When an O atom (bonded to 2 Ga at 1.81 to 1.82 Å with an angle of 110°; 3.7 Å from the defect's centre; 4.4 Å into the amorphous InGaZnO4 from the interface) at a Ga vacancy with added 2 H (charge -1; 4.0 Å into the amorphous InGaZnO4 from the interface) in a stack of a-HfO2 on a-InGaZnO4 is calculated with PBEsol ΔSCF on HSE06 geometries (remark: atoms' shifts narrowly missed their lab check; one small model of the interface; includes a wider rearrangement of the stack; the passivant doesn't stay bonded at the defect), the O 1s chemical shift from the average binding energy in the bulk-like region of the amorphous InGaZnO4 in the absence of the defect is -0.28 eV, the initial-state O 1s CLS vs. the mean line of the defect-free a-InGaZnO4 interior is -0.45 eV and the total minus initial-state O 1s BE shift, both measured from the mean line inside the amorphous InGaZnO4 with the defect absent is 0.17 eV.
When an O atom (bonded to 1 H at 0.97 Å, 1 Ga at 1.86 Å and 1 In at 2.35 Å; bonded to the added H; 6.3 Å into the amorphous InGaZnO4 from the interface) at C on O's site with added H (charge +5; 5.2 Å into the amorphous InGaZnO4 from the interface) in a stack of a-SiO2 on a-InGaZnO4 is calculated with HSE06 ΔSCF (remark: atoms' shifts narrowly missed their lab check; one small model of the interface; includes a wider rearrangement of the stack; an unsure alignment; atoms move off their sites), the O 1s chemical shift from the average binding energy in the bulk-like region of the amorphous InGaZnO4 in the absence of the defect is 1.63 eV.